DFT results

We ran hybrid DFT (HSE06) on a neutral Au vacancy (6-fold site) in SrPdAu4 [P-6m2] (36-atom cell, from the pure elements) (remark: doubtful: it includes the strain energy of another functional's geometry) and found that its defect formation energy is 0.67 eV. We ran DFT (PBEsol) on a neutral N vacancy (next to 4 Hf and 2 Sc) in ScHf3N2 [P-3m1] (36-atom cell, from the pure elements) and found that its defect formation energy is 4.10 eV. We ran r²SCAN+rVV10 on neutral antisite Ga on the As sublattice (site 3 of 3) in Ga$_6$AlAs$_7$ [R3] (42-atom supercell, elemental reference states) (remark: doubtful: it includes the strain energy of another functional's geometry) and found that its defect formation energy is 2.54 eV. When neutral antisite Ag on the Mg sublattice (next to 6 Ag and 2 Mg) in Mg$_4$Ag$_3$ [R$\bar{3}$] (28-atom supercell, Ag-rich conditions) is calculated with DFT (PBEsol), the defect formation energy is -0.29 eV.